Calculated properties

r²SCAN+rVV10 predicts that perovskite-type SrZrO3 in which germanium replaces 1 of the zirconium atoms in 8 formula units (space group P-1, zero stress) (remark: not checked against measurements) has a share of O in the valence band edge of 0.97, a share of Zr in the conduction band edge of 0.81, a share of Sr in the conduction band edge of 0.10 and a share of O in the conduction band edge of 0.08.
r²SCAN predicts that an O vacancy with added H and OH near the interface of SiO2 on Si0.75Ge0.25(001) strained to Si (0.3 Å into the Si0.75Ge0.25 from interface 1) (remark: one site in one model; this method missed its lab check) has a O-H bond length (charge state 0) of 0.967 Å, a harmonic O-H stretch wavenumber (charge state 0) of 3733 cm-1, an anharmonic O-H stretch wavenumber (charge state 0) of 3550 cm-1, a harmonic O-D stretch wavenumber (charge state 0) of 2718 cm-1 and an anharmonic O-D stretch wavenumber (charge state 0) of 2620 cm-1.
DD-RSH-CAM gives an interstitial Ag atom in inverse spinel Zn2SnO4 in P4_122, #91 (remark: a lower state may be missing; less sure for a partly filled d or f shell; the host's gap may be too wide; this method missed its lab check) a transition level above valence band (+2/+1) of 1.77 eV and a transition level below conduction band (+2/+1) of 3.01 eV.
r²SCAN predicts that a Ga atom (bonded to 4 O; 3.95 Å from the defect) at an O vacancy (charge +2; the missing O was bonded to 4 Ga; nearest metals Ga at 2.1 Å, Ga at 2.2 Å, Ga at 2.3 Å, Ga at 2.5 Å and Ga at 3.4 Å) in am-Ga2O3 (remark: not checked against measurements; a learned potential made the glass; without the cell's charged background, about 0.2 eV higher per unit of positive charge; with the core hole its sign may differ) has an initial-state Ga 1s binding-energy shift (relative to its element's mean in the defect-free film) of 0.57 eV and an initial-state Ga 1s binding-energy shift (relative to the same atom without the defect) of 0.19 eV.
PBEsol ΔSCF on r²SCAN+rVV10 geometries gives a surface Ni atom (bonded to 5 Si, and to Ta of the adsorbate; level with the adsorbate-free surface's top heavy atom) beside reacted Ta(NMe2)5 (split into C8H24N4Ta (on Ni and Si) and C2H6N (on Ni and Si)) on bare (010) surface of NiSi (space group Pnma, b < a and b < c) (coverage 0.44 × 10¹⁴ cm⁻²) (remark: its lab check passed, but had no case like this; the thin slab distorts; the surface is metastable, as it has a lower form; other products may be lower) a core-level Ni 2p3/2 binding-energy shift (relative to the substrate's own line) of -0.37 eV.
HSE predicts that a substitutional S impurity in diamond (C) (charge +1, spin 1/2, about C3v symmetry, nucleus: C with 4 C at 1.53 to 1.56 Å, 2.45 Å from the atom with the most spin, mean of 3 alike) has a principal ¹³C hyperfine value (smallest in size) of 38.0 MHz, a principal ¹³C hyperfine value (middle in size) of 38.3 MHz, a principal ¹³C hyperfine value (largest in size) of 41.6 MHz and a core-polarization part of the isotropic ¹³C hyperfine coupling of 0.77 MHz.
PBEsol on rescaled r²SCAN geometries gives an extra Ar atom in amorphous WN (in one cell, at the most stable site, with nearby atoms W 2.54, N 2.64, N 2.68, N 2.69, W 3.02, W 3.19 Å away, without zero-point energy) (remark: not checked against measurements; a most stable site has a host atom moved to another place, and a lower one may have been missed; a learned potential made the glass) a solution energy at the most stable site (per atom, from Ar gas) of 2.97 eV.
rev-vdW-DF2 predicts that the reaction MoH2Cp2* → MoH2(cyclo[CCHCHCHCH])(Cp)* + H* on Mo(321) precovered with 10.8 NH per nm² (surface cell area 1.67 nm²) has a C-H distance in the transition state (breaking bond) of 1.49 Å, a magnitude of the transition state's imaginary frequency (rigid slab) of 807 cm-1, a net Bader charge on the adsorbate in the transition state of -1.78 e and a zero-point correction to the forward barrier of -0.35 eV.